Calculated properties

r²SCAN gives a 2D form of HfPtS2Se2 in Pm, No. 6 (layer count 2) (remark: doubtful) a CBM depth below vacuum of 5.63 eV.
PBE+D3(BJ) gives WSTe in R3m a lattice constant a of 3.327 Å, a cell parameter along the c axis of 19.31 Å, a crystal density of 9.244 g/cc, an avg. NN distance r_NN of 2.523 Å and an average bond length from W to its 6 closest atoms of 2.571 Å.
GGA-PBE gives a substitutional antimony impurity at the tellurium site (next to 3 Cd and 1 Zn) in CdZnSeTe in P3m1, No. 156 (25% Sb-doped) a computed HOMO-LUMO gap of 0.000 eV.
HSE06@PBE gives Ruddlesden-Popper barium orthostannate in I4/mmm, No. 139 a computed E_g of 4.33 eV.
GGA-PBE gives a (10-10) film of MgTe (about 7 Å thick, with Se for the outermost Te) a CBM depth below vacuum of 4.05 eV.
MACE-MPA-0 (machine-learned potential) predicts that Hf2Ta3C5 in I4/mmm, No. 139 has a bulk modulus of 339 GPa.
GGA-PBEsol gives Na substituting for K in KLaHf2O6 in I-42m (1 in 4) a ΔE_sub of 0.23 eV.
GGA-PBE gives Cu3AgO2 in R-3m, No. 166 a harmonic mean of the directional hole effective masses of 0.588 m₀, a Hill shear modulus of 9.44 GPa, an aggregate Young's modulus Y (VRH) of 27.14 GPa, a highest Γ-point phonon frequency of the simulation cell of 604.7 cm⁻¹, a speed of sound (shear waves, polycrystal) of 1.234 km s⁻¹ and a θ_D^el of 170.4 K.